Calculated properties

Crystal; Space group; Theory; Result
Ra2YbSbO6; Fm-3m; DFT (r2SCAN); "mean Bader charge on radium atoms 1.61 e; mean Bader charge on ytterbium atoms 2.15 e; mean Bader charge on antimony atoms 3.01 e; mean Bader charge on oxygen atoms -1.40 e"
Cl5CuTlV; C2/c; r2SCAN+U+rVV10; J_s 0.12 T